| crystal | system | theory | remark | result |
|---|---|---|---|---|
| the fcc Cu(111) / Zr-terminated CrB-type ZrSi(010) junction | listed from the bottom up, matched at 15:6 surface cells, strained by up to 1.5%, close-packed rows parallel | r²SCAN | an idealized interface | bottom Cu net Bader charge per unit interface area -3.0 e/nm²; net Bader charge per area of the upper ZrSi 3.0 e/nm² |
| the fcc Cu(111) / C11b Re2Al(103) junction | listed from the bottom up, matched at 18:5 surface cells, strained by up to 1.5%, each crystal's close-packed rows turned from the last one's by 3° | r²SCAN | an idealized interface | bottom Cu net Bader charge per unit interface area -2.1 e/nm²; net Bader charge per area of the upper Re₂Al 2.1 e/nm² |